First-principles data

1. LiB4O2N3 (space group Fmm2, orthorhombic): r2SCAN+rVV10 ΔEf -1.7 eV per atom
2. Dy3Ni2IrZn3 (space group P-62m, hexagonal): r²SCAN ΔEf -0.5 eV per atom
3. YBiO2Cl2 (space group P4/nmm, tetragonal): r2SCAN+D4 ΔEf -2.5 eV per atom
4. PbZrW2S6 (space group P63/m, hexagonal): r²SCAN ΔEf -1.0 eV per atom
5. BaPoO3 (space group Pna21): r²SCAN ΔEf -2.0 eV per atom
6. CaNd8S9F8 (space group P4/nmm, tetragonal): r²SCAN ΔEf -3.3 eV per atom
7. plumbic bromide (space group P-1, triclinic): r2SCAN+rVV10 ΔEf -0.6 eV per atom
8. Ru2Os2Ir3 (space group P-3m1, trigonal): r²SCAN ΔEf 0.0 eV per atom
9. YAsO3 (space group P-1): r2SCAN+rVV10 ΔEf -2.7 eV per atom
10. Ba3SrO4 (space group R-3m, rhombohedral): r²SCAN ΔEf -2.8 eV per atom
11. Ti4Ni2Cu2Hg3 (space group I4/mmm, tetragonal): r²SCAN ΔEf -0.1 eV per atom
12. Ra2Ca2Bi2O (space group P63/mmc, hexagonal): r2SCAN+rVV10 ΔEf -1.6 eV per atom
13. Ac2BiTe (space group Fd-3m, cubic): r²SCAN ΔEf -1.6 eV per atom
14. NaAl2F7 (space group Imma, orthorhombic): r²SCAN ΔEf -3.7 eV per atom
15. Sr3NPo (space group Pm-3m, cubic): r2SCAN+rVV10 ΔEf -1.0 eV per atom
16. ThSnSb3 (space group P4/nmm, tetragonal): r2SCAN+rVV10 ΔEf -0.5 eV per atom
17. CaHBr (space group P4/nmm): r2SCAN+rVV10 ΔEf -1.6 eV per atom
18. ZnB2O4 (space group Pc): r²SCAN ΔEf -2.3 eV per atom
19. Ca5Au4 (space group P21/c, monoclinic): GGA-PBE ΔEf -0.8 eV per atom
20. Ba4CuGaSi2 (space group Amm2, orthorhombic): r2SCAN+rVV10 ΔEf -0.4 eV per atom
21. HoRh3C (space group Pm-3m): r²SCAN ΔEf -0.6 eV per atom
22. K2SrBr3Cl (space group Pnnm): r²SCAN ΔEf -2.3 eV per atom
23. SrHgCdF6 (space group P3m1, trigonal): r²SCAN ΔEf -2.8 eV per atom
24. V8Pt (space group P-3m1, trigonal): GGA-PBE ΔEf -0.2 eV per atom